- Ti5AgZn4 (P4/mmm): r2SCAN stiffness matrix element C11 199 GPa, stiffness matrix element C12 49.8 GPa, stiffness matrix element C13 96.3 GPa, stiffness matrix element C33 160 GPa, stiffness matrix element C44 100 GPa, stiffness matrix element C66 42.2 GPa
- Sn3AsSe2 (C2/c): r2SCAN+rVV10 mean energy of the filled arsenic 4p states measured from the Fermi level -3.18 eV, number of 4p electrons per selenium atom in filled states 4.5, mean energy of the filled selenium 4p states measured from the Fermi level -3.41 eV
- SrAl2Cl8 (I4_1/acd): r2SCAN+rVV10 conduction-band effective mass 0.46 m0
- HfNi5P2 (Immm): r2SCAN stiffness matrix element C44 54.7 GPa, stiffness matrix element C55 101 GPa, stiffness matrix element C66 80.9 GPa